Compound, System, Functional, Remark, Result
Th segregated at the Σ3 (112)[1-10] symmetric tilt grain boundary in fcc Ir, "substitutional at the most compressed Ir site, one solute per 0.72 nm²", r²SCAN, this method missed its lab check, segregation energy relative to a substitutional site in bulk Ir (negative = favorable segregation) 0.07 eV
oxygen at the coincidence-lattice interface between the (111) face of Ir and the (001) face of TiN, "solute coverage 1 atom per 1.02 nm², 16:11 coincidence cell, 4.3° rotation, TiN strained 3.6% and 0.3%", RPBE, "not checked against measurements; an idealized interface, with no sites tried inside the TiN", "minimum segregation energy over all sites, relative to a substitutional site in bulk Ir (negative if bound) -2.43 eV"